{"compound": "wurtzite AlN", "space_group": "P63mc", "system": "Mo on Al's site, charge +2, spin 1/2, about Cs symmetry, nucleus: Mo with 4 N at 1.88 to 1.95 Å, part of the defect and with the most spin", "method": "HSE06", "remark": "transition-metal guests' couplings missed their lab check; the orbital term is left out, and may be large", "isotropic ⁹⁵Mo hyperfine coupling a [MHz]": 72.0, "anisotropic ⁹⁵Mo hyperfine constant b (A∥ = a + 2b) [MHz]": 30.9}
{"compound": "sapphire (aluminium oxide)", "system": "substitutional Mo impurity at the Al site (Mo(Al)), charge +1, spin 1, about C1 symmetry, nucleus: Mo with 6 O at 1.94 to 2.05 Å, part of the defect and with the most spin", "method": "PBEsol on HSE06 geometries", "remark": "transition-metal guests' couplings missed their lab check; the orbital term is left out, and may be large", "isotropic ⁹⁵Mo hyperfine coupling a [MHz]": 64.0, "anisotropic ⁹⁵Mo hyperfine constant b (A∥ = a + 2b) [MHz]": -13.0}